Computed values

When Al4Se3S (space group P3m1) is calculated with r2SCAN+D3(BJ), the CBM effective mass is 0.50 m_e.